DFT results

Compound; Case; Method; Average Al–Al bond distance to the substrate before the kick [Å]; pre-kick mean Al-Cl bond length to the surface [Å]; pre-recoil Bader charge QB of the Al that receives the kick [e]; Mean Bader charge on the bonded Al neighbors before the kick [e]; Mean Bader charge on the bonded Cl neighbors before the kick [e]
initially bare Al(110), then modified (added Cl: 4.4 per nm²); recoil ejection of Al from the surface, kick along the outward normal to the Al atom, which has 7 Al-Al and 2 Al-Cl bonds to the surface and lies 2.12 Å below the highest atom, 0.90 nm² cell at 0 K; r2SCAN; 2.85; 2.48; 0.66; 0.16; -0.86